Calculated properties

a free-standing (111) film of 3 cation layers cut from polar orthorhombic (Pca21) HfO2, polar axis c, in-plane lattice relaxed, with areas as cut, bare
functional: one-shot HSE06 on r²SCAN+rVV10 orbitals and geometries
remark: not checked against measurements
bulk energy difference ΔE, parent phase minus monoclinic (P21/c) phase: 71.9 meV per cation

unsupported 3-cation-layer (100) slab cleaved from ferroelectric o-ZrO2 (Pca21), polar axis c, bare
functional: r²SCAN+rVV10
remark: not checked against measurements
bulk energy difference ΔE, parent phase minus monoclinic (P21/c) phase: 34.8 meV per cation

unsupported 5-cation-layer (111) slab cleaved from ferroelectric o-Hf0.5Zr0.5O2 (Pca21), polar axis c, Hf and Zr in alternate planes, with 2 × (OH⁻ added on the positive face and H⁺ added on the negative face) per 45 Å² cell
functional: r²SCAN+rVV10
remark: not checked against measurements
bulk energy difference ΔE, parent phase minus monoclinic (P21/c) phase: 38.7 meV per cation